Simulation summary

* Zr2GeTe (P63/mmc): r2SCAN meta-GGA volume per atom 24 A^3/atom